Crystal & Symmetry & Case & Functional & Remark & Result \\
\hline
monoclinic Ca$_2$SiF$_8$ & C2/m & (110) surface, F-terminated, with Ca beneath, from the bulk band edges & HSE06 & - & ionization energy 8.71 eV \\
chalcocyanite (copper sulphate) & - & (110) surface, O-terminated, with 2 O beneath & r2SCAN & - & outer atoms move out from slab middle (O) 0.03 Å \\
zircon-type hafnium(IV) silicate & - & Nd replacing Hf (NdHf), in the growth that favours it most & r2SCAN with HSE06 band edges & further charges may be stable & formation energy with Fermi level at valence band top (charge +1) 3.60 eV; formation energy with Fermi level at valence band top (charge 0) 3.01 eV; formation energy with Fermi level at valence band top (charge -1) 3.84 eV \\
orthorhombic disilicon dinitride oxide (Si$_2$N$_2$O) & Cmc2$_1$ & C–B complex (CN–BSi) & HSE06 & B_Si–C_N(+2) has rearranged away from the named sites; the host may rearrange around B_Si–C_N(+2); B_Si–C_N can rearrange into a lower defect & transition level above valence band (+2/0) 1.04 eV; transition level below conduction band (+2/0) 5.57 eV \\